DFT results

Formula  Symmetry  Functional  Remark  Result
orthorhombic In5AsSb4  #65  r²SCAN  -  formation enthalpy 0.1 eV per atom
cubic MnCoAl4O8  #216  GGA-PBEsol  not the ground state  cell volume per atom 10 A^3/atom
rhombohedral Nb6Pt7  #166  r2SCAN+rVV10  -  formation enthalpy -0.5 eV per atom
tetragonal Hf5Te4  #87  HSE06  -  cell volume per atom 24 A^3/atom
LiSmS2  R-3m  GGA-PBEsol  -  lattice parameter a 3.963 Å; lattice parameter c 17.96 Å; density 4.514 g cm⁻³; average nearest-neighbour interatomic distance 2.726 Å
monoclinic Cs2H2Te  #15  HSE06  -  density 3.650 g cm⁻³; average nearest-neighbour interatomic distance 2.535 Å; lattice parameter a 11.11 Å; unit-cell parameter b 6.309 Å; lattice parameter c 10.98 Å; conventional-cell β 110.7 degrees
monoclinic AlBiS2  #13  OFR2  -  density of states within about 0.2 eV of the Fermi energy 0.115 states/eV per atom
LuScSi2  Amm2  GGA-PBEsol  -  formation enthalpy -0.9 eV per atom
Ba3Hf2Se7  I4/mmm  HSE06  -  cell volume per atom 30 A^3/atom
V2TaC2  C2/c  r²SCAN  -  density of states within about 0.2 eV of the Fermi energy 0.524 states/eV per atom; Hill shear modulus 131.1 GPa; isotropic Young's modulus in the Voigt–Reuss–Hill (VRH) scheme 332.1 GPa; VRH Poisson's ratio 0.267; polycrystalline longitudinal sound velocity 6.708 km s⁻¹; polycrystalline transverse sound velocity 3.784 km s⁻¹
IrCo3Ru  R3m  GGA-PBEsol  -  density 13.14 g cm⁻³; average nearest-neighbour interatomic distance 2.490 Å; lattice parameter a 2.589 Å; lattice parameter c 30.69 Å; average Ru-site bond length (12 nearest neighbors) 2.566 Å
BaWSe3  Pm-3m  GGA-PBEsol  -  formation enthalpy -0.8 eV per atom
orthorhombic Ti2Ni7  #69  EAM (force field)  without LO-TO splitting  highest optical phonon frequency at Γ 419 1/cm
monoclinic WMo3  #11  rSCAN  doubtful: it includes the strain energy of another functional's geometry  formation enthalpy 0.4 eV per atom
monoclinic WCo4Rh4  #8  r²SCAN  -  magnetic moment 0.9 μB per atom
monoclinic AgAlS2O8  #12  HSE06  -  calculated band gap 5.6 eV